Simulation summary

Calculations on SnGaNaS4 (I-4) with vdW-DF-cx (remark: doubtful: it includes the strain energy of another functional's geometry) yield a formation energy of -0.8 eV/atom.

Calculations on ordered CaZnSi0.5Ge0.5 (P-6m2) with DFT (PBEsol) yield a density of states within about 0.2 eV of the Fermi level of 0.234 states/eV per atom, a shear modulus (Hill average) of 44.01 GPa, a Young's modulus (Hill average) of 105.0 GPa, an elastic constant C11 of 155.8 GPa, an elastic constant C12 of 36.19 GPa and an elastic constant C13 of 31.74 GPa.